Compound & Space group & Method & Worst-axis ρ$_{0λ}$ [×10⁻¹⁶ Ω m²] \\
\hline
MgIr$_{5}$ intermetallic & No. 155 & r²SCAN & 13.3 \\